| compound | symmetry | case | theory | remark | CBM depth below vacuum [eV] |
|---|---|---|---|---|---|
| monoclinic HfZr3S8 | P2/m | two-dimensional crystal, 1 layer | MGGAC | - | 5.36 |
| rhombohedral LiAuH2 | R-3m | (11-20) slab, 11.0 Å film | r2SCAN+D3(BJ)-ATM | doubtful: the k-points may have missed a band edge, or a crossing of bands | 3.71 |
| orthorhombic K3Na2I5 | Immm | (010) slab, 10.3 Å film | HSE12s | - | 1.62 |
| monoclinic Na2Li2HfO4 | C2/m | (001) slab, 12.2 Å film | BEEF-vdW | - | 1.81 |
| monoclinic Sb2OSSe | C2/m | two-dimensional crystal, 1 layer | rVV10 | - | 3.67 |
| BiSb3SeTe5 | - | neutral Te-site vacancy (site 2 of 5) in a sheet, 20-atom cell | HSE06@PBE | doubtful | 4.16 |
| rhombohedral BaSrNCl | R3m | (11-20) slab, 11.8 Å film | optB88-vdW | - | 1.84 |
| hexagonal Y2SnC | P6_3/mmc | (11-20) slab, 3.6 Å film | hybrid DFT (HSE06) | doubtful | 2.21 |